| Compound | Space group | System | Method | Minimum C-O bond distance at the defect site [Å] |
|---|---|---|---|---|
| alpha-quartz SiO2 | P3221 | C on Si's site next to Mg on Si's site, charge -2, C1 symmetry | RPBE at r2SCAN's lattice | 1.280 |